Simulation summary

When an additional Cl atom in a-Ta2N (in one cell, at the highest saddle of the easiest endless path, with nearby atoms Ta 2.34, Ta 2.38, Ta 2.46, Ta 2.48, Ta 2.57, N 2.68, Ta 2.77, Ta 2.89 Å away, without zero-point energy) is calculated with PBEsol on rescaled r²SCAN geometries (remark: not checked against measurements; a most stable site has a host atom moved to another place, and a lower one may have been missed; for H in metallic glasses such barriers are mostly above the measured ones; a learned potential made the glass), the activation energy of diffusion is 3.35 eV.

We ran DFT-r2SCAN on an additional O atom in a-W4N (mean across simulation boxes, uncorrected for zero-point motion) (remark: not checked against measurements; the glass itself settled at a site, which makes this unsure; a most stable site has a host atom moved to another place, and a lower one may have been missed; for H in metallic glasses such barriers are mostly above the measured ones; a learned potential made the glass) and found that its activation energy of diffusion is 2.18 eV.

We ran DFT-r2SCAN on an additional N atom in a-Ti42Si8N50 (mean across simulation boxes, uncorrected for zero-point motion) (remark: not checked against measurements; the glass itself settled at a site, which makes this unsure; a most stable site has a host atom moved to another place, and a lower one may have been missed; exchange with the host's own atoms wasn't searched, and may be easier; for H in metallic glasses such barriers are mostly above the measured ones; a learned potential made the glass) and found that its activation energy of diffusion is 3.35 eV.

We ran PBEsol on rescaled r²SCAN geometries on an extra F atom in amorphous Ti37Al27C36 (mean over cells, without zero-point energy) (remark: not checked against measurements; a cell of the glass isn't fully settled; the glass itself settled at a site, which makes this unsure; a site's energy may be too low, if the glass itself settled; a most stable site has a host atom moved to another place, and a lower one may have been missed; for H in metallic glasses such barriers are mostly above the measured ones; a learned potential made the glass) and found that its activation energy of diffusion is 1.47 eV.